First-principles data

[harmonic transition-state theory on r2SCAN+rVV10//rev-vdW-DF2] AlBr2* → AlBr* + Br* on the Al-terminated Al3Ti(110) surface (remark: the same calculation in rev-vdW-DF2 missed its lab check on barriers): decadic logarithm of the forward rate coefficient in s⁻¹ at 200 °C = 8.8, decadic logarithm of the forward rate coefficient in s⁻¹ at 300 °C = 9.5, decadic logarithm of the forward rate coefficient in s⁻¹ at 400 °C = 9.9, common logarithm of the rate constant of the back reaction in s⁻¹ per site, at 300 °C and unit coverages = 12.1